First-principles data

At the LC-ωPBE level, Sc8Te3Se9 [C2] (+4.5% (010) biaxial strain) shows a computed Eg^dir of 5.801 eV.
At the PBEsol0 level, C4Cl3CoO4Si [R3] (P = 1.5 GPa) shows a computed Eg^dir of 6.098 eV.
According to HSE06, Sr2NbN3 [C2/c] has a computed Eg^dir of 3.482 eV.
At the HSE06 level, α-trilithium nitride shows a computed Eg^dir of 2.226 eV.